Calculated properties

Formula, System, Method, Remark, Indium-115 quadrupolar coupling C_Q [MHz], Asymmetry parameter η of the electric field gradient tensor
amorphous indium gallium zinc oxide with an atomic ratio of In:Ga:Zn = 3:1:1, "In atom (with a share of the trapped electrons; neighbours O at 2.15, 2.17, 2.20, 2.21 and 2.39 Å; nearest metal In at 2.87 Å; 6.51 Å from the defect) at interstitial H (charge -1; as a hydroxyl; nearest metals Ga at 2.4 Å, Ga at 2.4 Å, In at 3.0 Å, In at 3.0 Å and Zn at 3.3 Å)", LAK on r2SCAN geometries, "such values missed their lab check, which had only other elements; a learned potential made the glass; metals trap two of the electrons, and in HSE06 such forms are almost never as stable as charge +1; includes a lasting rearrangement of the glass", -121, 0.52